Computed values

crystal, case, theory, length of the new Sb-O bond in the product [Å]
hydroxylated (0001) surface of α-Al₂O₃ with a bridging OH density of 15.3 nm⁻², "reaction O-H* + SbCl3 → O-SbCl2* + HCl (first ligand exchange), 1.37 nm² supercell", r2SCAN+rVV10, 1.94
α-cristobalite SiO2(101) with 4.9 single silanols per nm², "reaction O-Sb(OEt)2* + H2O + H2O → O-Sb(OH)(OEt)* + EtOH + H2O (co-reactant's ligand exchange; following O-H* + Sb(OEt)3 → O-Sb(OEt)2* + EtOH; the grafted Sb is bonded to one O of the surface), 1.63 nm² cell", r2SCAN+rVV10, 1.96